Computed values

| crystal | system | functional | remark | result |
|---|---|---|---|---|
| ZrO2 glass | one H2O molecule, min.-energy site, 1 cell, d(center–nearest atom) = 2.12 Å in pristine glass, min. contact d(H···O) = 1.31 Å | rev-vdW-DF2 on r2SCAN+rVV10 geometries | not checked against measurements; a learned potential made the glass; bonds of the glass change; for the intact gas, which may also react with the glass | solution energy (from the free gas, negative if bound) -0.80 eV |
| Si(CH3)2(CHCH2) adsorbed on Al-terminated θ-CuAl2(001) | - | rev-vdW-DF2 | this method missed its lab check | formation energy (against CH4(g), SiH4(g) and H2(g)) 1.62 eV |